Simulation summary

La<sub>2</sub>NiPdMn<sub>2</sub>Ge<sub>4</sub> [C222, #21]
functional: PBEsol
mean Ni–neighbor distance (4 nearest neighbors): 2.386 Å

Ti<sub>6</sub>SnTe<sub>2</sub> [P-62m, #189]
functional: PBEsol
magnetization M: 0.09 μB/atom

LiYPdSi [F-43m, #216]
functional: MACE-MPA-0 (machine-learned potential)
lowest optical phonon frequency at Γ (imaginary shown as negative): 124.7 cm-1

Ga<sub>2</sub>BAs<sub>3</sub> [Imm2, #44], constrained to the Ga<sub>2</sub>BP<sub>3</sub> lattice
functional: PET-MAD-S 1.6 (machine-learned potential)
remark: without LO-TO splitting
highest-frequency Γ mode without LO–TO splitting: 698 cm-1